DFT results

An O atom (bonded to 3 In and 1 Zn; 2.91 Å from the defect) at interstitial H (charge -1; as H on metal; nearest metals In at 1.9 Å, Zn at 1.9 Å, Zn at 2.5 Å, In at 3.2 Å and In at 3.3 Å) in a-InGaZnO4 (cooling rate 3 K/ps) was studied in r2SCAN meta-GGA (remark: not checked against measurements; a learned potential made the glass; usually not the lowest form at this charge; includes a lasting rearrangement of the glass; without the cell's charged background, about 0.2 eV higher per unit of positive charge; with the core hole its sign may differ), where its initial-state chemical shift of the O 1s binding energy from its mean in the defect-free film equals 0.00 eV and its initial-state oxygen 1s core-electron binding energy minus that of the same atom without the defect equals -0.06 eV.